DFT results

Within r²SCAN+rVV10, K2MnPu2Se6 (C2/m) is found to have an enthalpy of formation of -1.46 eV atom⁻¹.